## Ta$_{2}$TiSiC$_{4}$ (P3m1), +1% biaxial strain in the (10-10) plane
r²SCAN results
c-axis length: 10.88 Å
volumetric mass density: 7.748 g cm⁻³
mean nearest-neighbor separation: 2.001 Å
shortest Si nearest-neighbour distance: 1.911 Å
maximum first-shell bond length around silicon: 1.992 Å
out-of-plane strain ε$_{⊥}$ for the (10$\bar{1}$0) orientation: -0.926 %

## Rh$_{2}$AgGe (Pm$\bar{3}$m)
r²SCAN results
formation energy per atom: -0.2 eV/atom

## Nb$_{2}$C$_{3}$ (Cmcm), on the lattice of Nb2B3
r²SCAN results
mean nearest-neighbor separation: 1.841 Å
mean first-shell distance ⟨R⟩ for the C site: 1.900 Å

## Cd$_{2}$FeHgTe$_{4}$ (Pmm2)
BEEF-vdW results
largest local spin magnetic moment μ$_{spin}$: 3.211 Bohr magnetons

## MoVTe$_{4}$ (P$\bar{3}$m1)
HSE06 results
calculated E$_{g}$: 0.5 eV

## Mg$_{2}$ZrMnN$_{4}$ (P2/m)
r²SCAN results
electron effective mass m*: 0.48 m₀

## FeMnPtPd2Ni3 (Pm), at 1.5 GPa
HSE06 results
remark: doubtful: the cell isn't fully relaxed
calculated E$_{g}$: 0.0 eV

## Sr$_{3}$Ta$_{2}$O$_{8}$ (R$\bar{3}$m)
r²SCAN results
remark: doubtful
m$_{h}$* (harmonic average over directions): 2.235 m₀

## CeIrAl$_{4}$Ga$_{2}$ (P4/mmm)
PBEsol results
mean atomic volume: 18 A^3/atom

## Gd2CN2O2 (P-3m1), +1.5% biaxial strain in the (0001) plane, other dimensions held
DD-RSH-CAM results
net magnetization: 2.0 μB/atom

## iridium monosilicide (IrSi) (P2$_{1}$/c)
PET-OMat-S (machine-learned potential) results
formation energy per atom: -0.6 eV/atom
experiment: IrSi (Pnma): formation enthalpy = -128 kJ/mol (298 K)

## Cs$_{2}$PbHfSe$_{4}$ (P2/m)
LDA results
remark: doubtful: it includes the strain energy of another functional's geometry
formation energy per atom: -1.1 eV/atom

## Gd$_{2}$Pt$_{5}$Si$_{2}$ (P4/mmm)
HSE06 results
net magnetization: 1.6 μB/atom

## TiMoCo (Imm2), on the lattice of WMoCo
LDA results
DOS near E$_{F}$ (about ±0.2 eV): 1.151 states/eV per atom
⟨v$_{F}$⟩: 2.391 10⁵ m/s

## CrCo$_{2}$Ge (P4/mmm), at 4 GPa
PBEsol+DMFT results
calculated E$_{g}$: 0.0 eV

## FeCo$_{2}$Sn (P4/mmm)
RPA@PBEsol results
remark: doubtful: it includes the strain energy of another functional's geometry
formation energy per atom: 0.0 eV/atom

## SbGaO$_{2}$Se (P4mm), -1.5% biaxial strain in the (001) plane
PBEsol results
E$_{onset}$ (α = 10 μm⁻¹): 2.079 eV
reflectivity R(λ = 589 nm): 34.99 %
589 nm refractive index: 3.828
extinction coefficient at 589 nm: 0.494
193 nm refractive index: 1.677
extinction coefficient at 193 nm: 2.077

## Ba4Zn2Al (R-3m)
MACE-MPA-0 (machine-learned potential) results
remark: without LO-TO splitting
highest phonon wavenumber at q = 0 (without LO–TO splitting): 151 cm⁻¹

## ordered Al$_{0.5}$Ga$_{0.5}$N (P3m1), +2.4% uniaxial strain along [0001]
AM05 results
electron effective mass m*: 0.23 m₀

## Pb$_{2}$SnZr$_{3}$O$_{9}$ (P4/mmm), on the lattice of Pb2SnTi3O9
LDA results
remark: doubtful
electron effective mass m*: 0.24 m₀

## Mn$_{2}$Mo$_{3}$Pt$_{2}$Ni$_{3}$ (P4/mmm)
PET-OMat-S (machine-learned potential) results
lowest q = 0 optical phonon frequency ν$_{opt}$ (minus sign if imaginary): 54.93 cm⁻¹

## HfSTe (F$\bar{4}$3m)
PBEsol results
volumetric mass density: 6.999 g cm⁻³
mean nearest-neighbor separation: 2.644 Å
a: 10.87 Å
average of the 6 shortest interatomic distances from the Hf site: 2.701 Å

## TaNbSSe3 (P-3m1), at 8 GPa
rVV10 results
bulk modulus K: 97 GPa

## ordered Ge$_{0.125}$Si$_{0.875}$ (R$\bar{3}$m), +0.8% biaxial strain in the (0001) plane
SevenNet-l3i5 (machine-learned potential) results
ΔE vs. the undeformed cell: 1.071 meV atom⁻¹
⟨σ$_{∥}$⟩ (tension positive): 0.903 GPa

## C$_{14}$H$_{12}$N$_{2}$O$_{4}$ (P$\bar{1}$), +1.6% biaxial strain in the (001) plane
r2SCAN+D3(BJ) results
ΔE vs. the undeformed cell: 0.196 meV atom⁻¹
⟨σ$_{∥}$⟩ (tension positive): 0.152 GPa

## CuMoSe$_{4}$ (P$\bar{1}$)
PBEsol results
volumetric mass density: 6.819 g cm⁻³
mean nearest-neighbor separation: 2.434 Å
a: 5.271 Å
lattice parameter b: 6.280 Å
c-axis length: 7.018 Å
mean first-shell distance ⟨R⟩ for the Se site: 2.489 Å

## Sr$_{2}$Cu$_{2}$Al (R$\bar{3}$m)
PET-OMat-S (machine-learned potential) results
lowest q = 0 optical phonon frequency ν$_{opt}$ (minus sign if imaginary): 47.12 cm⁻¹

## ordered Ga$_{0.25}$Al$_{0.75}$N (C2/m)
r²SCAN results
mean atomic volume: 9 A^3/atom

## SnPb$_{3}$STe$_{3}$ (P3m1)
mBEEF results
remark: doubtful: this method may have relaxed the cell to another structure than the given one
m$_{h}$* (harmonic average over directions): 0.621 m₀

## MgCu$_{5}$Sn (P4/mmm), on the lattice of MgPt5Sn
r²SCAN results
reflectivity R(λ = 589 nm): 79.88 %
589 nm refractive index: 1.110
extinction coefficient at 589 nm: 4.198
193 nm refractive index: 0.665
extinction coefficient at 193 nm: 1.615

## TaZrInAl (P4mm)
MVS results
remark: doubtful
DOS near E$_{F}$ (about ±0.2 eV): 0.529 states/eV per atom
⟨v$_{F}$⟩: 4.179 10⁵ m/s

## HfPtO$_{4}$ (I4$_{1}$md)
SCAN results
electron effective mass m*: 1.00 m₀